r²SCAN run on AlO4SiTl [#161], temperature: 300 finished: highest directional κ_L at 300 K (r2SCAN) = 1.90 W/m·K, mean κ_lat at 300 K with no phonon–isotope scattering (r2SCAN phonon BTE) = 1.69 W/m·K, 4-phonon to total scattering rate ratio for heat-carrying modes (phonon BTE, r2SCAN, 300 K) = 19.5 %, phonon mean-free-path at a normalised accumulated thermal conductivity of 0.5 at 300 K (Peierls–Boltzmann equation, r²SCAN) = 15.6 nm, κ_ph,a (300 K, r2SCAN BTE) = 1.58 W/m·K, κ_lat,b (300 K, BTE, r2SCAN) = 1.58 W/m·K